With PBEsol, we obtain for zinc replacing gallium (Zn_Ga) (site 1 of 3) in Ga₃Al₂As₅ in Cm (substituted fraction x = 1/9) (remark: doubtful: it relaxed to a cell whose proportions differ from the given one's by over 8%) a ΔE_sub of 0.68 eV.
With r2SCAN, we obtain for boron replacing carbon (B_C) (next to 2 Si and 2 Sn) in Sn₄Si₄C₅Ge₃ in Pm (substituted fraction x = 1/10) a ΔE_sub of -1.04 eV.
With PBEsol, we obtain for silver replacing cadmium (Ag_Cd) (site 2 of 3) in BaCd₁₁ in I4₁/amd (substituted fraction x = 1/22) a ΔE_sub of 0.06 eV.
With r2SCAN, we obtain for gallium replacing nickel (Ga_Ni) in PtNiAl₃ in P3m1 (substituted fraction x = 1/6) (remark: doubtful) a ΔE_sub of 1.65 eV.
Calculations on phosphorus replacing silicon (P_Si) (site 8 of 10) in Sn₂GeSi₅ in Cm (substituted fraction x = 1/30) with r2SCAN (remark: doubtful) yield a ΔE_sub of 0.40 eV.
With PET-OMat-S (machine-learned potential), we obtain for barium replacing lanthanum (Ba_La) in LaAl₂Ge₂ in P-3m1 (substituted fraction x = 1/6) a ΔE_sub of 0.82 eV.
With LDA, we obtain for Tl substituting for K in perovskite KNiF3 in Pm-3m (1 in 6) (remark: doubtful: it includes the strain energy of another functional's geometry) a ΔE_sub of 2.70 eV.
Calculations on manganese replacing silicon (Mn_Si) (next to 4 Si) in Si₅C₃ in P-43m (substituted fraction x = 1/20) with PBEsol yield a ΔE_sub of 2.39 eV.
With r2SCAN, we obtain for cobalt replacing nickel (Co_Ni) in hexagonal NiTe (biaxial ε∥ = +0.5% on (0001), doping level 1/16) a ΔE_sub of 0.40 eV.
With PBE, we obtain for gallium replacing cadmium (Ga_Cd) in Pb₂CdS₂Se in P3m1 (substituted fraction x = 1/4) (remark: doubtful) a ΔE_sub of 0.59 eV.
With MACE-MPA-0 (machine-learned potential), we obtain for tin replacing phosphorus (Sn_P) in GaP (substituted fraction x = 1/16) a ΔE_sub of 1.52 eV.
Calculations on Fe substituting for Ru (next to 5 Pd, 3 Re and 4 Ru) in Re2Ru3Pd3 in P-1 (1 in 12) with PBE yield a ΔE_sub of 0.02 eV.